Simulation summary

PBE0-D3(BJ)//ωB97X-D3(BJ) gives the gas-phase dissociative ionization e⁻ + c-C5F8 → C5F7 (SMILES F[C]1C(F)=C(F)C(F)(F)C1(F)F) + F⁺ + 2 e⁻ (parent molecule: octafluorocyclopentene) a minimum energy thermochemically required for the reaction at 0 K of 21.75 eV.
PBE0-D3(BJ)//ωB97X-D3(BJ) predicts that the process SiHF3(g) + e⁻ → SiF3(g) + H⁺(g) + 2e⁻ (remark: not checked against measurements) has a minimum energy thermochemically required for the reaction at 0 K of 17.68 eV.
PBE0-D3(BJ)//ωB97X-D3(BJ) predicts that the gas-phase dissociative electron attachment e⁻ + Sc(NCO)3 → Sc(NCO)2⁻ + NCO (remark: not checked against measurements) has a minimum energy thermochemically required for the reaction at 0 K of 3.74 eV.
B2GP-PLYP-D3(BJ)//ωB97X-D3(BJ) predicts that the gas-phase dissociative electron attachment e⁻ + HiPr-amd → CH3CHNC(CH3)NHCH(CH3)2 + CH3⁻ (parent molecule: N,N'-diisopropylacetamidine) (remark: not checked against measurements) has a minimum energy thermochemically required for the reaction at 0 K of 3.18 eV.
B2GP-PLYP-D3(BJ)//ωB97X-D3(BJ) gives the gas-phase dissociative electron attachment e⁻ + CF3C≡CH → CF3CC⁻ + H (parent molecule: 3,3,3-trifluoropropyne) (remark: not checked against measurements) a minimum energy thermochemically required for the reaction at 0 K of 1.73 eV.
ωB97M-V//ωB97X-D3(BJ) gives F⁻ formation from gaseous CH2F2 by electron-induced ion-pair dissociation, leaving CH2F⁺ (remark: not checked against measurements) a minimum energy thermochemically required for the reaction at 0 K of 10.71 eV.
CCSD(T)//ωB97X-D3(BJ) predicts that the dissociative attachment process e + CFBrI → F⁻ + CBrI in the gas phase (remark: not checked against measurements) has a minimum energy thermochemically required for the reaction at 0 K of 0.82 eV.
PBE0-D3(BJ)//ωB97X-D3(BJ) predicts that the gas-phase dissociative ionization e⁻ + WCl5(OMe2) → WCl4(OMe2) + Cl⁺ + 2 e⁻ (remark: not checked against measurements) has a minimum energy thermochemically required for the reaction at 0 K of 15.75 eV.
CCSD(T)//ωB97X-D3(BJ) predicts that the dissociative attachment process e + ZnHF → H⁻ + ZnF in the gas phase (remark: not checked against measurements) has a minimum energy thermochemically required for the reaction at 0 K of 2.76 eV.
r²SCAN-D4//ωB97X-D3(BJ) predicts that the gas-phase ion-pair formation e⁻ + AsMe2(iPr) → AsMe2⁻ + iPr⁺ + e⁻ (remark: not checked against measurements) has a minimum energy thermochemically required for the reaction at 0 K of 9.12 eV.
PBE0-D3(BJ)//ωB97X-D3(BJ) gives the reaction InHCl2(g) + e⁻ → InHCl⁻(g) + Cl(g) (remark: not checked against measurements) a minimum energy thermochemically required for the reaction at 0 K of 1.75 eV.
CCSD(T)//ωB97X-D3(BJ) predicts that the process MoO2Br2(g) + e⁻ → MoOBr2(g) + O⁺(g) + 2e⁻ (remark: not checked against measurements; a large triples correction) has a minimum energy thermochemically required for the reaction at 0 K of 19.65 eV.
PBE0-D3(BJ)//ωB97X-D3(BJ) gives the gas-phase dissociative ionization e⁻ + ZrCp(NMe2)2 → Zr(NMe2)2 + Cp⁺ + 2 e⁻ (remark: not checked against measurements; a ground state's spin is unsure) a minimum energy thermochemically required for the reaction at 0 K of 12.64 eV.
r²SCAN-D4//ωB97X-D3(BJ) gives the gas-phase dissociative electron attachment e⁻ + AuCl3 → AuCl2⁻ + Cl (remark: not checked against measurements) a minimum energy thermochemically required for the reaction at 0 K of -2.71 eV.
B2GP-PLYP-D3(BJ)//ωB97X-D3(BJ) gives the gas-phase dissociative electron attachment e⁻ + Ru(C6H6)(cod) → Ru(C6H6)⁻ + cod (cod: 1,5-cyclooctadiene) (remark: not checked against measurements) a minimum energy thermochemically required for the reaction at 0 K of 3.69 eV.
ωB97M-V//ωB97X-D3(BJ) predicts that the gas-phase dissociative electron attachment e⁻ + HfCl3(NMe2) → HfCl3⁻ + NMe2 (remark: not checked against measurements) has a minimum energy thermochemically required for the reaction at 0 K of 2.87 eV.
B2GP-PLYP-D3(BJ)//ωB97X-D3(BJ) gives the gas-phase electron-impact dissociative ionization e + Si(SiH3)2 → Si(SiH3)⁺ + SiH3 + 2e (remark: not checked against measurements) a minimum energy thermochemically required for the reaction at 0 K of 10.25 eV.
B2GP-PLYP-D3(BJ)//ωB97X-D3(BJ) predicts that the reaction CHFBr2(g) + e⁻ → CHBr2⁻(g) + F(g) (remark: not checked against measurements) has a minimum energy thermochemically required for the reaction at 0 K of 2.89 eV.
CCSD(T)//ωB97X-D3(BJ) predicts that the gas-phase dissociative electron attachment e⁻ + Al(OMe)3 → Al(OMe)2⁻ + OCH3 (remark: not checked against measurements) has a minimum energy thermochemically required for the reaction at 0 K of 3.45 eV.
PBE0-D3(BJ)//ωB97X-D3(BJ) gives the gas-phase dissociative ionization e⁻ + Ge(NMe2)4 → Ge(NMe2)3⁺ + NMe2 + 2 e⁻ (remark: not checked against measurements) a minimum energy thermochemically required for the reaction at 0 K of 8.55 eV.
PBE0-D3(BJ)//ωB97X-D3(BJ) gives the dissociative attachment process e + MoO2(NH2)2 → O⁻ + MoO(NH2)2 in the gas phase (remark: not checked against measurements; a ground state's spin is unsure) a minimum energy thermochemically required for the reaction at 0 K of 5.31 eV.
CCSD(T)//ωB97X-D3(BJ) predicts that the gas-phase dissociative electron attachment e⁻ + IrHF → IrH + F⁻ (remark: not checked against measurements; a ground state's spin is unsure) has a minimum energy thermochemically required for the reaction at 0 K of 0.56 eV.
ωB97M-V//ωB97X-D3(BJ) predicts that the electron-induced heterolytic dissociation MoF5(SH) → MoF5⁻ + SH⁺ in the gas phase (remark: not checked against measurements; far from the other functionals) has a minimum energy thermochemically required for the reaction at 0 K of 8.07 eV.
r²SCAN-D4//ωB97X-D3(BJ) gives the gas-phase dissociative ionization e⁻ + SiMe3Br → SiMe3 + Br⁺ + 2 e⁻ (remark: not checked against measurements) a minimum energy thermochemically required for the reaction at 0 K of 16.06 eV.
r²SCAN-D4//ωB97X-D3(BJ) predicts that the dissociative attachment process e + MoHF2 → H⁻ + MoF2 in the gas phase (remark: not checked against measurements) has a minimum energy thermochemically required for the reaction at 0 K of 1.97 eV.
CCSD(T)//ωB97X-D3(BJ) predicts that the gas-phase ion-pair formation e⁻ + GaMe2(OiPr) → GaMe(OiPr)⁺ + CH3⁻ + e⁻ (remark: not checked against measurements) has a minimum energy thermochemically required for the reaction at 0 K of 9.55 eV.
r²SCAN-D4//ωB97X-D3(BJ) predicts that the gas-phase ion-pair formation e⁻ + MgCpH → MgH⁺ + Cp⁻ + e⁻ (remark: not checked against measurements) has a minimum energy thermochemically required for the reaction at 0 K of 8.91 eV.
ωB97M-V//ωB97X-D3(BJ) predicts that the gas-phase dissociative ionization e⁻ + InMe(tBu) → InMe + tBu⁺ + 2 e⁻ (remark: not checked against measurements) has a minimum energy thermochemically required for the reaction at 0 K of 7.26 eV.
r²SCAN-D4//ωB97X-D3(BJ) gives the gas-phase dissociative ionization e⁻ + AlMe(NH2)2 → Al(NH2)2 + CH3⁺ + 2 e⁻ (remark: not checked against measurements) a minimum energy thermochemically required for the reaction at 0 K of 13.50 eV.
ωB97M-V//ωB97X-D3(BJ) gives the gas-phase dissociative electron attachment e⁻ + Ni(allyl)2 → Ni(allyl)⁻ + allyl (remark: not checked against measurements) a minimum energy thermochemically required for the reaction at 0 K of 2.70 eV.
PBE0-D3(BJ)//ωB97X-D3(BJ) gives Cl⁻ formation from gaseous InFCl2 by electron-induced ion-pair dissociation, leaving InFCl⁺ (remark: not checked against measurements) a minimum energy thermochemically required for the reaction at 0 K of 8.58 eV.
ωB97M-V//ωB97X-D3(BJ) gives H⁻ formation from gaseous CH2FCl by electron-induced ion-pair dissociation, leaving CHFCl⁺ (remark: not checked against measurements) a minimum energy thermochemically required for the reaction at 0 K of 11.75 eV.